When the (11-20) surface of Hf2ZrC2N (space group P-3m1) (6.5 Å film) is calculated with HSE06, the workfunction is 3.05 eV. When the (100) Ti₄NbGa₃ surface (space group I4/mmm) (t_film = 10.9 Å) is calculated with optB88-vdW, the workfunction is 4.58 eV. When a thin film exposing the (100) face of CaAu₂Si₂ (approximately 11 Å thick, with Ag on the outermost Au sites) is calculated with PBEsol, the workfunction is 4.30 eV. We ran r²SCAN+rVV10 on the (112̄0) Co₃PdNi₂ surface (space group P6̄m2) (t_film = 7.6 Å) and found that its workfunction is 4.47 eV. We ran PBEsol on the (110) YScInAl surface (space group F4̄3m) (t_film = 7.5 Å) and found that its workfunction is 3.86 eV. When the (0001) surface of Au2Ga2Sn (space group P63/mmc) (6.4 Å film) is calculated with r2SCAN (remark: doubtful), the workfunction is 4.36 eV. When the (010) surface of Mg6InBi5 (space group P-1) (19.6 Å film) is calculated with BEEF-vdW, the workfunction is 4.14 eV. When a (10-10) film of Ti3Nb3GeSi2 (about 12 Å thick (on the ordered crystal's own axes), with Pb for the outermost Si) is calculated with r2SCAN, the workfunction is 4.25 eV. We ran HSE06 on the (010) surface of RbKN4 (space group C2/m) (8.9 Å film) and found that its workfunction is 1.08 eV. When the (100) ScSeS surface (space group P2₁) (t_film = 11.0 Å) is calculated with r²SCAN+D3(BJ)-ATM (remark: doubtful: the cell's symmetry or starting geometry may have kept it from a lower structure), the workfunction is 4.43 eV. When the (110) surface of CaSc4Ni5 (space group P4/mmm) (6.7 Å film) is calculated with r2SCAN, the workfunction is 3.41 eV. We ran vdW-DF on the (110) ScPt₂Zn surface (space group P4/mmm) (t_film = 4.7 Å) (remark: doubtful) and found that its workfunction is 4.01 eV.